Crystal & Case & Theory & Remark & Transition level below conduction band (0/-1) [eV] & Transition level below conduction band (-1/-2) [eV] & Transition level above valence band (0/-1) [eV] & Transition level above valence band (-1/-2) [eV] \\
\hline
O interstitial in low-density amorphous InGaZnO4 (5.24 g/cm³) & at a site where it rests at charge 0 as a peroxide ion, with O bonded to Ga at 1.87 Å, Zn at 2.11 Å, and O bonded to Ga at 1.91 Å, In at 2.54 Å & HSE06 hybrid DFT & a learned potential made the glass; not checked against measurements, and a related check on crystals missed; a single hole may be bound too weakly; one site in one model; a lower form of another sort isn't counted & 0.70 & 1.65 & 1.66 & 0.70 \\